RhPdCd2H [P4/mmm]; r2SCAN; net magnetization: 0.00 μB/atom
monoclinic Ag2RuTaO6 [P2_1/c]; r2SCAN; net magnetization: 0.00 μB/atom
cubic Li2PtGe [F-43m]; r²SCAN+rVV10; net magnetization: 0.00 μB/atom
orthorhombic YbHf2O4S [Cmcm]; r2SCAN; net magnetization: 0.00 μB/atom
Rb3ScP2 [Ibam]; r2SCAN; net magnetization: 0.00 μB/atom
tetragonal ThNi4Be5Si4 [I4/mcm]; r2SCAN; net magnetization: 0.00 μB/atom
orthorhombic TlAgSe [Pnma]; r2SCAN; net magnetization: 0.00 μB/atom
SrZrN2 [P4/nmm]; HSE06; net magnetization: 0.00 μB/atom
NbMoNi6 [Pmm2]; r2SCAN; net magnetization: 0.00 μB/atom
rhombohedral GaSi8P [R3m]; r2SCAN; net magnetization: 0.00 μB/atom
rhombohedral CoAl3O6 [R-3]; r²SCAN+U; net magnetization: 0.00 μB/atom
tetragonal lithium aluminum disulfide (LiAlS2) [I-42d]; r²SCANh; net magnetization: 0.00 μB/atom